Calculated properties

* the reaction Ti(C2H5)Cl3* → TiCl3* + C2H5* on Al-terminated Al3Ti(110): harmonic transition-state theory on optB88-vdW//rev-vdW-DF2 (remark: the same calculation in rev-vdW-DF2 missed its lab check on barriers) log10(kf/s⁻¹) at 200 °C 7.1, log10(kf/s⁻¹) at 300 °C 8.4, log10(kf/s⁻¹) at 400 °C 9.2, log10 of the reverse reaction rate per site in s⁻¹ at unit coverages and 300 °C 9.5
* Li substituting for Ti in amorphous Ti42C17N41, averaged over sites: r2SCAN (remark: not checked against measurements; a learned potential made the glass; only 2 sites gave a value; sites were chosen for an easy hop of the host's atom) defect-pair binding energy with a neighbouring V_Ti (positive: attractive, negative: repulsive) -0.12 eV, jump barrier into an adjacent titanium vacancy 0.40 eV, activation energy of the vacancy hop relative to that of Ti itself (difference in barriers minus vacancy binding) -0.97 eV